| Compound | Symmetry | Theory | Result |
|---|---|---|---|
| Fe6 Ga6 Tm1 | Immm, No. 71 | r²SCAN | elastic tensor component C11 246 GPa; elastic tensor component C12 60.9 GPa; elastic tensor component C13 88.0 GPa; elastic tensor component C22 270 GPa; elastic tensor component C23 50.4 GPa; elastic tensor component C33 256 GPa |
| CaPO3F·2H2O | P-1 | r2SCAN+rVV10 | elastic tensor component C45 2.0 GPa; elastic tensor component C46 1.4 GPa; elastic tensor component C56 -3.5 GPa |
| Cl1 O2 Rb1 | Cmcm, No. 63 | r²SCAN | elastic tensor component C44 8.1 GPa; elastic tensor component C55 5.7 GPa; elastic tensor component C66 12.3 GPa |
| N5 Nb1 Ti4 | C2/m, No. 12 | r²SCAN | elastic tensor component C44 173 GPa; elastic tensor component C55 196 GPa; elastic tensor component C66 232 GPa; elastic tensor component C15 -18.7 GPa; elastic tensor component C25 -37.2 GPa; elastic tensor component C35 53.2 GPa |
| Al3 Br12 La1 | P3_121, No. 152 | r2SCAN+rVV10 | elastic tensor component C11 14.6 GPa; elastic tensor component C12 5.9 GPa; elastic tensor component C13 6.4 GPa; elastic tensor component C33 20.3 GPa; elastic tensor component C44 4.8 GPa; elastic tensor component C14 1.0 GPa |
| W5Si3-type V5Si3 | - | r²SCAN | elastic tensor component C11 431 GPa; elastic tensor component C12 112 GPa; elastic tensor component C13 103 GPa; elastic tensor component C33 381 GPa; elastic tensor component C44 109 GPa; elastic tensor component C66 134 GPa |
| Ge2 Ir1 Y2 | C2/m, No. 12 | r²SCAN | elastic tensor component C46 13.3 GPa |
| C8H6Br2CuN2 | C2/m, No. 12 | r2SCAN+rVV10 | elastic tensor component C11 19.5 GPa; elastic tensor component C12 12.1 GPa; elastic tensor component C13 12.3 GPa; elastic tensor component C22 106 GPa; elastic tensor component C23 19.1 GPa; elastic tensor component C33 26.8 GPa |
| Au2 Pd2 Zn5 | P-1, No. 2 | r²SCAN | elastic tensor component C24 21.3 GPa; elastic tensor component C25 2.4 GPa; elastic tensor component C26 1.0 GPa; elastic tensor component C34 -4.2 GPa; elastic tensor component C35 -16.2 GPa; elastic tensor component C36 -9.6 GPa |
| Ag9 In2 Mg1 | P4/mmm, No. 123 | r²SCAN | elastic tensor component C11 106 GPa; elastic tensor component C12 82.3 GPa; elastic tensor component C13 85.4 GPa; elastic tensor component C33 102 GPa; elastic tensor component C44 47.6 GPa; elastic tensor component C66 39.2 GPa |
| B2 Na3 O6 Pr1 | P2_1/c, No. 14 | r²SCAN | elastic tensor component C11 168 GPa; elastic tensor component C12 29.9 GPa; elastic tensor component C13 39.9 GPa; elastic tensor component C22 101 GPa; elastic tensor component C23 54.0 GPa; elastic tensor component C33 98.1 GPa |
| Sr3Au2Bi2 | C2/m | r2SCAN+rVV10 | elastic tensor component C46 0.9 GPa |
| groatite (NaCaMn2(HPO4)2(PO4)) | - | r2SCAN+U | elastic tensor component C44 32.6 GPa; elastic tensor component C55 49.8 GPa; elastic tensor component C66 42.2 GPa; elastic tensor component C15 5.9 GPa; elastic tensor component C25 13.1 GPa; elastic tensor component C35 -7.8 GPa |
| C11H11NO2 | P2_1, No. 4 | r2SCAN+rVV10 | elastic tensor component C44 7.0 GPa; elastic tensor component C55 11.7 GPa; elastic tensor component C66 8.0 GPa; elastic tensor component C15 -3.9 GPa; elastic tensor component C25 -2.5 GPa; elastic tensor component C35 1.8 GPa |
| CuNi2(PO4)2 | P21/c | r2SCAN+U | elastic tensor component C46 -0.7 GPa |
| Cu2 O6 Se3 | P-1, No. 2 | r2SCAN+rVV10 | elastic tensor component C44 10.6 GPa; elastic tensor component C55 16.0 GPa; elastic tensor component C66 17.7 GPa; elastic tensor component C14 -0.5 GPa; elastic tensor component C15 -1.7 GPa; elastic tensor component C16 -1.9 GPa |
| Ti7Ga3 | C2/m | r²SCAN | elastic tensor component C44 91.2 GPa; elastic tensor component C55 36.8 GPa; elastic tensor component C66 78.7 GPa; elastic tensor component C15 20.7 GPa; elastic tensor component C25 -0.1 GPa; elastic tensor component C35 -17.7 GPa |
| Ca5 Sn4 | C2/m, No. 12 | r²SCAN | elastic tensor component C46 1.3 GPa |
| Al1 Mg1 Y3 | Cmcm, No. 63 | r²SCAN | elastic tensor component C11 108 GPa; elastic tensor component C12 42.4 GPa; elastic tensor component C13 8.4 GPa; elastic tensor component C22 71.4 GPa; elastic tensor component C23 38.7 GPa; elastic tensor component C33 110 GPa |
| Al2 O1 Zr3 | P4_132, No. 213 | r²SCAN | elastic tensor component C11 269 GPa; elastic tensor component C12 81.4 GPa; elastic tensor component C44 90.6 GPa |
| Zr5C4O | Immm | r²SCAN | elastic tensor component C11 450 GPa; elastic tensor component C12 102 GPa; elastic tensor component C13 122 GPa; elastic tensor component C22 482 GPa; elastic tensor component C23 109 GPa; elastic tensor component C33 424 GPa |
| Al2 Ca1 Te4 | Cccm, No. 66 | r2SCAN+rVV10 | elastic tensor component C44 5.7 GPa; elastic tensor component C55 20.3 GPa; elastic tensor component C66 22.3 GPa |
| Ag1 F6 Ni1 Zn1 | C2/c, No. 15 | r2SCAN+U | elastic tensor component C44 31.0 GPa; elastic tensor component C55 29.5 GPa; elastic tensor component C66 30.2 GPa; elastic tensor component C15 10.9 GPa; elastic tensor component C25 -0.9 GPa; elastic tensor component C35 9.1 GPa |
| BaZrO3 | Imma | r²SCAN | elastic tensor component C11 288 GPa; elastic tensor component C12 78.0 GPa; elastic tensor component C13 105 GPa; elastic tensor component C22 294 GPa; elastic tensor component C23 86.6 GPa; elastic tensor component C33 280 GPa |
| Ni1 O12 Te4 | P1, No. 1 | r2SCAN+U | elastic tensor component C45 0.9 GPa; elastic tensor component C46 4.1 GPa; elastic tensor component C56 -4.2 GPa |
| Fe5 Si3 | Cmmm, No. 65 | r²SCAN | elastic tensor component C44 136 GPa; elastic tensor component C55 179 GPa; elastic tensor component C66 174 GPa |
| Co1 F12 O4 S2 Sb2 | P-1, No. 2 | r2SCAN+U+rVV10 | elastic tensor component C24 -2.9 GPa; elastic tensor component C25 -4.1 GPa; elastic tensor component C26 3.0 GPa; elastic tensor component C34 -2.4 GPa; elastic tensor component C35 -3.0 GPa; elastic tensor component C36 2.9 GPa |
| NaMg2(SO3)2(OH)·H2O | P-1 | r2SCAN+rVV10 | elastic tensor component C11 150 GPa; elastic tensor component C12 33.8 GPa; elastic tensor component C13 26.8 GPa; elastic tensor component C22 71.5 GPa; elastic tensor component C23 37.1 GPa; elastic tensor component C33 94.2 GPa |
| As1 Hg3 O4 | P2_1/c, No. 14 | r²SCAN | elastic tensor component C44 39.5 GPa; elastic tensor component C55 12.3 GPa; elastic tensor component C66 12.5 GPa; elastic tensor component C15 -2.9 GPa; elastic tensor component C25 -1.1 GPa; elastic tensor component C35 0.0 GPa |
| Mn1 O4 S1 | Pmn2_1, No. 31 | r2SCAN+U | elastic tensor component C11 154 GPa; elastic tensor component C12 55.4 GPa; elastic tensor component C13 60.1 GPa; elastic tensor component C22 109 GPa; elastic tensor component C23 35.0 GPa; elastic tensor component C33 114 GPa |
| C9H21Bi | Pc, No. 7 | r2SCAN+rVV10 | elastic tensor component C44 3.5 GPa; elastic tensor component C55 7.8 GPa; elastic tensor component C66 6.1 GPa; elastic tensor component C15 -0.7 GPa; elastic tensor component C25 -0.7 GPa; elastic tensor component C35 0.2 GPa |
| Sc2 Te3 | C2/c, No. 15 | r2SCAN+rVV10 | elastic tensor component C44 38.8 GPa; elastic tensor component C55 34.4 GPa; elastic tensor component C66 26.9 GPa; elastic tensor component C15 -6.4 GPa; elastic tensor component C25 9.8 GPa; elastic tensor component C35 -0.2 GPa |